Computed values

Compound & Symmetry & Theory & Remark & Excess enthalpy over a mechanical mixture of Pmc21 Zr₂CoNiGe₂ and Pmc21 Ti₂CoNiGe₂ [meV atom⁻¹] \\
\hline
ZrTi3Co2Ni2Ge4 & Pm & DFT-LDA & doubtful: it includes the strain energy of another functional's geometry & 11.25 \\